First-principles data

low-density non-crystalline InGaZnO4 (mass density 5.24 g/cm³), H atom (neighbours Ga at 1.57 Å (which has 3 O); nearest O at 2.75 and 2.81 Å) at an O vacancy holding one H (charge 0; as H on metal; the missing O was bonded to 2 Ga and 2 Zn; nearest metals Ga at 1.7 Å, Zn at 2.5 Å, Ga at 2.9 Å, In at 3.3 Å and Zn at 3.5 Å) | DFT (r2SCAN) (remark: not checked against measurements; a learned potential made the glass; this form is never the stable one in HSE06) | isotropic hyperfine coupling a_iso(¹H) 17 MHz | ¹H hyperfine coupling tensor principal component (smallest in magnitude) 14.4 MHz | middle eigenvalue of the ¹H hyperfine matrix (ordered by magnitude) 14.6 MHz | ¹H hyperfine coupling tensor principal component (largest in magnitude) 22.2 MHz